First-principles data

## gas-phase reaction TaF5(AsH3) → TaF5 + AsH3
a collision-limit estimate on CCSD(T)//PBE0-D3(BJ) results
remark: not checked against measurements
log10(k∞,max/s⁻¹) at 200 °C: 12.2
log10(k∞,max/s⁻¹) at 300 °C: 13.0